Computed values

K4Br3Cl (space group Cmmm)
functional: r2SCAN+rVV10
chlorine electric field gradient (Vzz): 0.27 ×10²¹ V/m²
Cl-site field-gradient asymmetry parameter: 0.89
Cl quadrupolar coupling magnitude: 0.539 MHz
highest nuclear quadrupole resonance frequency of chlorine: 0.303 MHz

MoK₂Br₆ (space group I4/m, tetragonal)
functional: r2SCAN+U+rVV10
potassium electric field gradient (Vzz): -0.37 ×10²¹ V/m²
K-site field-gradient asymmetry parameter: 0.01
K quadrupolar coupling magnitude: 0.542 MHz
highest nuclear quadrupole resonance frequency of potassium: 0.271 MHz
molybdenum electric field gradient (Vzz): -11.0 ×10²¹ V/m²
Mo-site field-gradient asymmetry parameter: 0.00

U3O8(OH)2 (space group P-1)
functional: r2SCAN
hydrogen electric field gradient (Vzz): 3.70 ×10²¹ V/m²
H-site field-gradient asymmetry parameter: 0.05
H quadrupolar coupling magnitude: 0.255 MHz
highest nuclear quadrupole resonance frequency of hydrogen: 0.195 MHz

Mg₄ScSr (space group F4̄3m, cubic)
functional: r2SCAN
strontium electric field gradient (Vzz): 0.00 ×10²¹ V/m²
scandium electric field gradient (Vzz): 0.00 ×10²¹ V/m²
magnesium electric field gradient (Vzz): 0.17 ×10²¹ V/m²
Mg-site field-gradient asymmetry parameter: 0.00
Mg quadrupolar coupling magnitude: 0.802 MHz
highest nuclear quadrupole resonance frequency of magnesium: 0.241 MHz

Ca2RhTaO6 (space group P21/c)
functional: r2SCAN
tantalum electric field gradient (Vzz): -4.15 ×10²¹ V/m²
Ta-site field-gradient asymmetry parameter: 0.27
Ta quadrupolar coupling magnitude: 318 MHz
highest nuclear quadrupole resonance frequency of tantalum: 67.7 MHz

Mn₉Ti₂Sc (space group R3̄m, rhombohedral)
functional: r2SCAN
scandium electric field gradient (Vzz): 0.13 ×10²¹ V/m²
Sc-site field-gradient asymmetry parameter: 0.00
Sc quadrupolar coupling magnitude: 0.699 MHz
highest nuclear quadrupole resonance frequency of scandium: 0.150 MHz
titanium electric field gradient (Vzz): -1.88 ×10²¹ V/m²
Ti-site field-gradient asymmetry parameter: 0.00

Pd₃RhZr₈ (space group P4/mmm, tetragonal)
functional: r2SCAN
rhodium electric field gradient (Vzz): -3.92 ×10²¹ V/m²
Rh-site field-gradient asymmetry parameter: 0.00

Al₂Ga₉In₃ (space group Immm, orthorhombic)
functional: r2SCAN
aluminum electric field gradient (Vzz): 0.97 ×10²¹ V/m²
Al-site field-gradient asymmetry parameter: 0.16
Al quadrupolar coupling magnitude: 3.42 MHz
highest nuclear quadrupole resonance frequency of aluminum: 1.02 MHz